First-principles data

the filling of voids (a learned potential's choice of filling) predicts that FePt2 (space group I4/mmm) has an inserted N per f.u. of 2.

r²SCAN+U predicts that K3Mn2F7 (space group I4/mmm) has a ΔEf of -3.0 eV atom⁻¹.